| Formula | Symmetry | Case | Functional | Electron work function [eV] |
|---|---|---|---|---|
| (110) CoLaP₂Pd surface | P4/nmm, no. 129 | 8.2 Å thin film | r2SCAN+rVV10 | 4.02 |
| (101̄0) Au₆Ca₂Sb surface | P3̄m1, no. 164 | 16.5 Å thin film | HISS | 3.84 |